DFT results

When an In atom (bonded to 5 O; 2.98 Å from the defect) at an O vacancy (charge +2; the missing O was bonded to 1 In, 1 Ga and 1 Zn; nearest metals In at 2.1 Å, Ga at 2.3 Å, Zn at 2.4 Å, In at 3.0 Å and In at 3.4 Å) in InGaZnO4 in the amorphous state is calculated with HSE06 on r2SCAN geometries (remark: such values missed their lab check, which had only other elements; a learned potential made the glass), the indium-115 quadrupolar coupling C_Q is 256 MHz.